Crystal & Space group & System & Method & Remark & Result \\
\hline
In-Ga-Zn oxide (amorphous, 2:1:2 metal atomic ratio) & - & In atom (bonded to 6 O; to 5 O without the defect; 2.91 Å from the defect) at an O vacancy (charge +2; the missing O was bonded to 2 In and 1 Zn; nearest metals In at 2.3 Å, Zn at 2.6 Å, Zn at 2.8 Å, In at 2.9 Å and Zn at 3.2 Å) & DFT-r2SCAN & not checked against measurements; a learned potential made the glass; without the cell's charged background, about 0.2 eV higher per unit of positive charge; with the core hole its sign may differ & initial-state ΔBE(In 1s) vs. the In mean in the defect-free film 0.33 eV; initial-state In 1s core-level binding energy shift relative to the same atom in the defect-free structure 0.02 eV \\
orthorhombic molybdenum mononitride (MoN) & Pnma, orthorhombic & substitutional Mg impurity at the Mo site, rich limits from the elemental reference phases or the onset of spontaneous vacancy formation, neglecting secondary compound phases & RPBE on r²SCAN geometries & not checked against measurements; the perfect host can distort, which makes this less sure & dissolution energy of Mg from bulk Mg (Mo-rich) -0.70 eV; dissolution energy of Mg from bulk Mg (N-rich) -1.14 eV \\
hydroxylated β-Ga2O3(010), with 5.8 terminal OH and 5.8 bridging OH per nm² & - & N atom (in C8H24N4Ta; bonded to 2 C and Ta; one of 4 alike) of the adsorbed product of the step O-H* + Ta(NMe2)5 → O-Ta(NMe2)4* + HNMe2, coverage 0.73 per nm² & HSE06 ΔSCF on r²SCAN+rVV10 geometries & its lab check passed, but had no case like this; the product may have lower forms & E$_B$(N 1s) (adsorbate-free surface E$_{vac}$ = 0, calibrated to one experimental line) 402.25 eV \\
Al & Fm-3m & interstitial I, I takes a site of Al and pushes that atom out, under 1 bar of I2, if no compound forms & PBEsol on rescaled r²SCAN geometries & not checked against measurements; the small cell strains the interstitial, raising its energy & log₁₀ solubility of I (I/host atomic ratio) at 100 °C -74.2; log₁₀ solubility of I (I/host atomic ratio) at 400 °C -42.6; log₁₀ solubility of I (I/host atomic ratio) at 800 °C -27.9 \\
bare TiN(100) modified by O replacing N (11.2 per square nanometre) & - & recoil ejection of Ti from the surface, 0.71 nm² slab at 0 K, Ti launched at 5.955 eV along the outward normal from 0.88 Å below the top atom, 5 bonds to substrate O, single run & r²SCAN molecular dynamics & - & kinetic energy of Ti along the surface normal at t = 117.3 fs 0.65 eV; kinetic energy of Ti along the surface normal at t = 153.79 fs 0.38 eV; kinetic energy of Ti along the surface normal at t = 198.7 fs 0.25 eV \\
amorphous In-Ga-Zn oxide (In:Ga:Zn = 3:2:1) & - & O atom (neighbours Ga at 1.83 Å (which has 3 O), Ga at 1.88 Å (4 O), Zn at 2.01 Å (4 O); 1.74 Å from the defect) at an O vacancy (charge 0; the missing O was bonded to 1 In, 1 Ga and 1 Zn; nearest metals Zn at 2.1 Å, In at 2.3 Å, Ga at 2.5 Å, Ga at 2.6 Å and Zn at 3.2 Å) & LAK ΔSCF on r²SCAN geometries & not checked against measurements; a learned potential made the glass & ΔE$_B$(O 1s) with respect to the pristine-film O average 0.00 eV \\
hafnon (hafnium(IV) silicate) & - & defect pair of a substitutional N impurity at the O site and a substitutional Ti impurity at the Hf site, most stable configuration of each charge state & DFT-r2SCAN & the supercell may bias an open shell's anisotropy; not checked against measurements & minimum principal component of the elastic dipole tensor for q = 0 (positive = expansive) -8.1 eV; median of the three elastic dipole tensor eigenvalues for the defect with charge 0 (positive when the crystal tends to expand) -5.7 eV; highest principal component of the elastic dipole tensor, P$_{max}$ (charge state 0, positive for expansion of the host) -2.6 eV \\
cubic Y2O3 & Ia-3 & F on O's site next to Zr on Y's site, charge -1, spin 1/2, on the Y site with 6 O at a mean 2.28 Å, about C1 symmetry, nucleus: O with 4 Y at 2.22 to 2.30 Å, 4.07 Å from the atom with the most spin & DFT-HSE06 & - & ¹⁷O Fermi contact term -17.2 MHz; ¹⁷O anisotropic hfi parameter (A∥ − a)/2 -3.75 MHz; nuclear quadrupole coupling constant of ¹⁷O 0.91 MHz; EFG asymmetry parameter η 0.81; Voronoi atomic spin population ρ 0.070 electrons; l = 0 projected spin population in the atom's PAW sphere 0.002 electrons \\
an extra Si atom in amorphous Ru50Ti50 & - & relaxed from the largest voids, mean over sites & PBEsol on r²SCAN geometries & the same calculation in r2SCAN missed its lab check; a learned potential made the glass; the glass settled further at some sites; some hops end in hardly any well; single hops understate the barrier to diffusion & lowest single-hop migration barrier 0.96 eV \\
tetragonal iridium(IV) oxide (IrO$_2$) & P4$_2$/mnm, tetragonal & I trapped at a vacancy of Ir, I neighboring 6 O, incl. Ir vacancy formation, μ_I from I2(g), μ_Ir from pure Ir & PBEsol on rescaled r²SCAN geometries & not checked against measurements & heat of solution without zero-point correction 3.23 eV; ZPE-corrected solution energy (ZPE from r2SCAN) 3.26 eV \\
monoclinic HfO2 & P21/c & Zr on Hf's site next to Zr on Hf's site, charge -1, spin 1/2, about C1 symmetry, nucleus: Hf with 7 O at 2.03 to 2.25 Å, 3.35 Å from the atom with the most spin & r²SCAN on HSE06 geometries & hardly checked against measurements for such a metal; the isotropic part lacks core polarization & isotropic hyperfine coupling constant of ¹⁷⁷Hf -9.17 MHz; ¹⁷⁷Hf anisotropic hyperfine parameter b (A∥ = a + 2b) 0.76 MHz \\
homogeneous gas-phase protolytic reaction between Ti(NH$_2$)I$_3$ and NH$_3$ producing Ti(NH$_2$)$_2$I$_2$ and HI & - & - & PW6B95-D3(BJ)//ωB97X-D3(BJ) & the same calculation in ωB97M-V missed its lab check on activation energies; the saddle lies below the separated products & ΔH‡(298 K) relative to separated reactants on the singlet surface 53.5 kJ mol⁻¹ \\